* Al₅GaN₆(101̄0) surface (P31m), film 4.7 angstroms in thickness: HSE06 ionization potential 6.11 eV
* H4Pb2CuO4Cl2 (P4mm), neutral Pb vacancy, 26-atom cell, from the pure elements: SevenNet-0 (machine-learned potential) defect formation energy 3.76 eV
* WMoSe₄ (C2/m): PBE+D3(BJ) mean spacing of the layers 6.378 Å
* δ′-dititanium nitride(001) surface, film 8.9 angstroms in thickness: LDA surface energy 2.36 J/m²
* CaY₂Te₂Se₂ (P2/m): r2SCAN highest zone-centre vibration of the computed cell 218.6 cm⁻¹, energy of mixing from CaY2Te4 and CaY2Se4 in the P2/m structure 7.166 meV/atom
* rock-salt RbCl (Fm-3m), (001) surface, 16.3 Å film: vdW-DF-cx ionization potential 5.82 eV
* MgO (magnesia) (Pm3̄n): PBE lattice constant a 5.627 Å, density 2.254 g/cm³, mean distance to the nearest neighbour 1.989 Å, shortest distance between two atoms 1.989 Å [expt.: MgO (magnesia, Fm-3m): density = 3.58 g/cm³]
* K₃AuGe₄(100) surface (Pmmn), film 13.1 angstroms in thickness: PBEsol ionization potential 3.06 eV
* BN (boron nitride) (Fmm2), nanosheet, thickness of 5 layers: rev-vdW-DF2 mean distance to the nearest neighbour 1.449 Å, height between the outermost atoms 13.23 Å, mean spacing of the layers 3.308 Å
* Mg₂GeSiN₄ (Pc): PBE calculated widest gap near the Fermi level 3.224 eV, calculated gap between filled and empty levels 3.224 eV
* TiSnSSe₃ (Cm), nanosheet, 1-layer: LDA (remark: doubtful) work function 5.94 eV
* CoPt₂NiSi₄ (Pm): PW91 density of states within about 0.4 eV of the Fermi level 0.287 states/eV per atom
* defect chalcopyrite CdGa2Se4 (I-4): PBEsol+D3 calculated widest gap near the Fermi level 1.446 eV, calculated gap between filled and empty levels 1.446 eV [expt.: band gap = 2.43 eV (single crystal, photoelectric measurements)]
* SnGe (F4̄3m): PBE volume 30.0 Å³ per atom
* wurtzite silicon carbide(101̄0) surface, 13.4 Å slab, dangling bonds saturated with H: HSE06@PBE calculated smallest direct gap 3.990 eV [expt.: bulk SiC (cubic, F-43m): smallest direct gap = 6.0 eV (300 K)]
* CdZnCl₄ (C2/m), nanosheet, 1-layer: r²SCAN+D3(BJ) ionization potential 8.23 eV
* InGa₃Al₂N₆ (P3m1), neutral In-on-N antisite defect (In_N) (site 1 of 6), pure-element reservoirs, 36-atom supercell: PBEsol defect formation energy 6.69 eV
* Mg₂SnSiN₄ (I4̄), neutral N vacancy (V_N), calculated in a cell of 32 atoms: LDA (remark: doubtful: the moment doesn't fit the electron count, so bands are partly filled on this k-mesh) net spin moment of the cell 0.868 μB, largest spin moment on one atom 0.351 μB
* WRuN (P4/nmm): r2SCAN density of states within about 0.2 eV of the Fermi level 0.684 states/eV per atom
* RbMg4ScAs4 (P2/m), neutral Sc-on-Mg antisite (7-fold site), 30-atom cell: PBE calculated widest gap near the Fermi level 0.695 eV, calculated gap between filled and empty levels 0.000 eV
* Sn₂GeSi₃N₈ (Pm): PBE volume 12.9 Å³ per atom
* LaPdGa₃(100) surface (I4̄m2), film 8.5 angstroms in thickness: LDA work function 3.93 eV
* VCoSi(100) surface (Pnma), film 6.0 angstroms in thickness: PET-OMAD-S (machine-learned potential) surface energy 3.39 J/m²
* CoSbS (cobalt antimony sulfide) (P2₁3): PBEsol lattice constant a 5.754 Å, density 7.416 g/cm³, mean distance to the nearest neighbour 2.355 Å, mean distance from Sb to its 4 nearest neighbours 2.501 Å [expt.: a = 5.844 Å (ullmannite type, 298 K, high-pressure modification), density = 7.08 g/cm³ (ullmannite type, 298 K, high-pressure modification, X-ray density)]